Computed values

MgPdSi2 (P21/m); DFT-r2SCAN; λ_dip (reflectance) 660 nm; dip reflectance 46 %
Hf3Pt12Sn (P4/mmm); DFT-r2SCAN; λ_dip (reflectance) 520 nm; dip reflectance 54 %
ScMgIn6 (P4/mmm); DFT-r2SCAN; λ_dip (reflectance) 430 nm; dip reflectance 71 %
Cs2Mo3As3 (P-6m2); r2SCAN+rVV10; λ_dip (reflectance) 530 nm; dip reflectance 39 %
SrPdP (P-6m2); DFT-r2SCAN; λ_dip (reflectance) 700 nm; dip reflectance 38 %
Sr2Pd2Pt (Immm); DFT-r2SCAN; λ_dip (reflectance) 580 nm; dip reflectance 42 %
Ta2CSeS (P3m1); r2SCAN+rVV10; λ_dip (reflectance) 520 nm; dip reflectance 31 %
BaMnGa2Ge (P4/mmm); DFT-r2SCAN; λ_dip (reflectance) 520 nm; dip reflectance 48 %
Zn5Al (P4/mmm); DFT-r2SCAN; λ_dip (reflectance) 520 nm; dip reflectance 77 %
MgRhZn4 (Pmma); DFT-r2SCAN; λ_dip (reflectance) 420 nm; dip reflectance 56 %
VFePdPt (I-4m2); DFT-r2SCAN; λ_dip (reflectance) 480 nm; dip reflectance 56 %
BaCo2Ga3Al6 (P6/mmm); DFT-r2SCAN; λ_dip (reflectance) 440 nm; dip reflectance 52 %